Computed values

Ru(cod)(CO)3 adsorbed on Ru(0001) precovered with 7.5 O per nm², 1.59 nm² cell, cod: 1,5-cyclooctadiene | optB88-vdW//rev-vdW-DF2 (remark: the same calculation in rev-vdW-DF2 missed its lab check on clean surfaces; a ligand is bound by another atom than usual) | adsorption energy, with more negative values meaning stronger binding -2.82 eV | ΔE_ads relative to the clean surface (positive = weaker adsorption) 1.12 eV
GaMe3 adsorbed on α-quartz SiO2(0001) with 9.7 F per nm², adsorbed as the whole molecule, 0.70 per square nanometre | rev-vdW-DF2//r2SCAN+rVV10 (remark: not checked against measurements) | Ead (negative values indicate attraction to the surface) -0.27 eV
HI on I-precovered Mo(110) (5.3 I/nm²), periodic surface cell of 1.12 square nanometres | optB88-vdW//rev-vdW-DF2 (remark: the same calculation in rev-vdW-DF2 missed its lab check on clean surfaces) | adsorption energy, with more negative values meaning stronger binding -0.53 eV
Co(CH2CHCH2)(CO)3 adsorbate on Si-terminated CoSi2(111) bearing 6.1 I atoms nm⁻², periodic surface cell of 1.49 square nanometres | r2SCAN+rVV10//rev-vdW-DF2 (remark: the same calculation in rev-vdW-DF2 missed its lab check on clean surfaces; the search may have missed a lower arrangement of the layer) | adsorption energy, with more negative values meaning stronger binding -0.51 eV | ΔE_ads relative to the clean surface (positive = weaker adsorption) 0.11 eV
CoCp(CO)2 adsorbed on GaN(0001), with NH2 on three in four of the top Ga atoms and NH3 on the rest, adsorbed as the whole molecule, 0.95 per square nanometre | r2SCAN+rVV10 (remark: not checked against measurements; the slab has an unscreened polarization field) | Ead (negative values indicate attraction to the surface) -0.63 eV
acetic acid adsorbed on hydroxylated α-Al2O3(1-102), with 4.1 terminal OH and 4.1 bridging OH per nm², adsorbed as the whole molecule, 0.82 per square nanometre | ωB97M-V//r2SCAN+rVV10 (remark: not checked against measurements; a bond of the surface opens) | Ead (negative values indicate attraction to the surface) -2.09 eV
NO adsorbed on Ir(111) precovered with 2.9 CH2CHCH2 per nm², 1.03 nm² cell | r2SCAN+rVV10//rev-vdW-DF2 (remark: the same calculation in rev-vdW-DF2 missed its lab check on clean surfaces) | adsorption energy, with more negative values meaning stronger binding -2.39 eV | ΔE_ads relative to the clean surface (positive = weaker adsorption) -0.13 eV
POF3(ads) on Rh(100) | RPBE//rev-vdW-DF2 (remark: the same calculation in rev-vdW-DF2 missed its lab check) | adsorption energy, with more negative values meaning stronger binding 0.20 eV | ΔEf [H2O(g)/PH3(g)/HF(g)/H2(g) reference] -1.02 eV
HNMe2 adsorbed on bare anatase TiO2(001), coverage 0.78 per nm², intact | RPBE-D3//r2SCAN+rVV10 (remark: the real surface's reconstruction is left out; the surface is metastable, as it has a lower form; a bond of the surface opens) | Ead (negative values indicate attraction to the surface) -1.93 eV
Al(C2H5)2Cl on Al-terminated NiAl(100) | RPBE//rev-vdW-DF2 (remark: the same calculation in rev-vdW-DF2 missed its lab check; some starts fell apart, so it may be short-lived) | adsorption energy, with more negative values meaning stronger binding -0.97 eV | ΔEf [Al(s), CH4(g), HCl(g), H2(g) reference] 1.17 eV
WCl5-adsorbed hydroxylated m-HfO2 (001) surface, 7.6 bridging OH groups/nm², adsorbed as the whole molecule, 0.95 per square nanometre | ωB97M-V//r2SCAN+rVV10 (remark: not checked against measurements; a bond of the surface opens) | Ead (negative values indicate attraction to the surface) -2.98 eV
GaMe3 adsorbed on bare Si(111), with adatoms and rest atoms (2×2), coverage 0.65 per nm², intact | HSE06-D3//r2SCAN+rVV10 (remark: the same calculation in r2SCAN+rVV10 missed its lab check; at best metastable, as a reacted form is lower in r2SCAN+rVV10) | Ead (negative values indicate attraction to the surface) -1.11 eV
trisilylamine adsorbed on bare hexagonal La2O3(0001), adsorbed as the whole molecule, 0.83 per square nanometre | r2SCAN+rVV10 (remark: not checked against measurements) | Ead (negative values indicate attraction to the surface) -1.39 eV
Al(CH3)3 adsorbed on the N(CH3)2-precovered Al-terminated Al3Ta(110) surface (3.6 N(CH3)2/nm²), periodic surface cell of 1.4 square nanometres | RPBE//rev-vdW-DF2 (remark: the same calculation in rev-vdW-DF2 missed its lab check on clean surfaces; it may split as it lands) | adsorption energy, with more negative values meaning stronger binding 0.27 eV
SiHCl3 on Co/Si-terminated CoSi(100) with 13.7 preadsorbed Si atoms per nm², periodic surface cell of 1.17 square nanometres | optB88-vdW//rev-vdW-DF2 (remark: the same calculation in rev-vdW-DF2 missed its lab check on clean surfaces) | adsorption energy, with more negative values meaning stronger binding -0.56 eV